Simulation summary

HSE06 gives tetragonal strontium lanthanum telluride (SrLa₂Te₄) (I-42d, #122) a calculated bandgap of 1.9 eV.

r2SCAN gives TcFe5 (P-3m1) a shear elastic modulus of 76 GPa and a Young's modulus of 202 GPa.

r2SCANh predicts that GaSbO4 (Cmmm) has a volume per atom of 11 Å3/atom.

r2SCAN predicts that orthorhombic molybdenum nitride (Mo₄N₃) (Imm2, #44) has a shear elastic modulus of 186 GPa and a Young's modulus of 474 GPa.

HSE06 gives monoclinic barium lead oxide (Ba₂Pb₃O₈) (C2/m, #12) a calculated smallest direct gap of 2.70 eV and a calculated E_g (with SOC) of 2.47 eV.

r2SCAN predicts that the (11-23) face of rhombohedral AgAsO₃ (R-3, #148) has an ionization potential (IP) of 6.5 eV.

r2SCAN gives orthorhombic Ag₃O₄Sb (C222₁, #20) a volume per atom of 14 Å3/atom.

r2SCAN+rVV10 gives hexagonal Mn₂OSb₂Sr₂ (P6₃/mmc, #194) a calculated bandgap of 0.9 eV.

r2SCAN predicts that monoclinic Al₂Cu₂SSe₃ (C2, #5) has a volume per atom of 21 Å3/atom.

r2SCAN+rVV10 predicts that sulvanite-type Cu₃Se₄V has a shear elastic modulus of 25 GPa and a Young's modulus of 62 GPa.

r2SCAN gives orthorhombic Sr₂Pt₂Cu intermetallic (Immm, #71) a net magnetic moment μ of 0.0 μ_B/atom.

r2SCAN gives orthorhombic platinum aluminum oxide (Pt₂AlO₆) (Pnnm, #58) a shear elastic modulus of 93 GPa and a Young's modulus of 238 GPa.

HSE06+D3 gives trigonal Ge₂I₆Pb (P-31m, #162) a formation energy from the elements of -0.4 eV/atom.

an optimally tuned hybrid (PBE-based, with a spin-orbit correction) predicts that TlGaTe2 (I4/mcm) has an offset of the lowest direct gap above the band gap, calculated with the optimally tuned hybrid of 0.00 eV.

r2SCAN gives monoclinic GeO₆Po₂ (P2₁/c, #14) a κ_ph,a (300 K, r2SCAN BTE) of 7.18 W/m·K, a κ_L along b at 300 K (r2SCAN, phonon BTE) of 2.87 W/m·K, a c-axis lattice thermal conductivity at 300 K from the Boltzmann transport equation with r2SCAN of 3.98 W/m·K, a mean free path above which phonons carry half of the heat at 300 K (Boltzmann transport, r²SCAN) of 33.2 nm, an isotropic average of the lattice thermal conductivity tensor at 300 K without isotopic disorder (phonon Boltzmann equation, r2SCAN meta-GGA) of 4.55 W/m·K and a four-phonon scattering fraction for heat-carrying modes at 300 K from the Boltzmann transport equation with r2SCAN of 6.1 %.

r2SCAN predicts that orthorhombic Hg₃S₂Se (Imm2, #44) has a volume per atom of 27 Å3/atom.

Boltzmann equation in the hybrid HSE06 gives Zn2PN3 (Cmc21) (temperature: 300) an average κ_L at 300 K (HSE06, BTE) of 29.36 W/m·K, a κ_L along the lowest-κ direction at 300 K (HSE06, BTE) of 26.46 W/m·K, a κ_L anisotropy (max/min) at 300 K from the HSE06 phonon BTE of 1.23, a HSE06-BTE average phonon linewidth normalized by frequency at 300 K of 1.07 % and a coherence (tunnelling) conductivity normalised to total κ_L at 300 K (HSE06 + BTE) of 0.65 %.

r2SCAN predicts that monoclinic NaO₁₂P₄Y (C2/c, #15) has an electronic part of the relative permittivity (ε_el) of 2.64.

r2SCAN+rVV10 predicts that monoclinic Ag₂STe₂ (C2/m, #12) has a calculated bandgap of 0.0 eV.

HSE06 gives orthorhombic scandium zirconium oxide (Sc₂ZrO₅) (Cmc2₁, #36) a calculated bandgap of 6.2 eV.

r2SCAN predicts that tetragonal calcium yttrium aluminum oxide (CaYAlO₄) (I4mm, #107) has a mass per unit volume of 4.67 g/cm3, an energy relative to the most stable decomposition products of 16 meV per atom and a cohesive energy (E_coh) of 6.52 eV/atom.

r2SCAN gives triclinic barium niobium oxide (Ba₃NbO₆) (P1, #1) (remark: the magnetic order is undecided) a net magnetic moment μ of 0.1 μ_B/atom.

r2SCANh gives trigonal magnesium zinc oxide (MgZn₄O₅) (P3m1, #156) a net magnetic moment μ of 0.0 μ_B/atom.

Boltzmann equation in r2SCAN, with K's mass set to 7 gives rhombohedral BKO₂ (R-3c, #167) (temperature: 300, mass of: K, mass: 7.0) an average lattice thermal conductivity at 300 K (BTE, r2SCAN) with the atomic mass of one element changed of 1.42 W/m·K, a maximum directional κ_L at 300 K from the r2SCAN phonon Boltzmann transport equation with one element's mass modified of 1.53 W/m·K, a lattice thermal conductivity along the least conductive direction at 300 K (BTE, r2SCAN, one element's atomic mass modified) of 1.21 W/m·K, a ratio of maximum to minimum directional lattice thermal conductivity at 300 K from the Boltzmann transport equation with r2SCAN and an altered atomic mass for one element of 1.26, a mean phonon thermal conductivity of the isotopically pure crystal at 300 K from the Boltzmann transport equation in r2SCAN, with the mass of one element altered of 1.43 W/m·K and a mean relative phonon linewidth at 300 K (BTE, r2SCAN, one element's mass changed) of 5.79 %.